Cl2 Mn1, sheet | PBE | largest spin moment on one atom 4.464 μB
Al1 Cu1 Nb2 in Pmmm, #47, -0.5% equibiaxial strain in (001) | PET-OMat-S (machine-learned potential) | volume 16.0 Å³/atom
Al4 Ba1 in I4/mmm, #139, +1.5% equibiaxial strain in (001) | r²SCAN+D3(BJ) | calculated band gap 0.00 eV
Co7 Ni1 Ta4 in C2/m, #12 | r2SCAN | density of states within about 0.4 eV of the Fermi level 1.126 states/eV per atom | spin polarisation near the Fermi level -5.20 % | largest spin moment on one atom 1.414 μB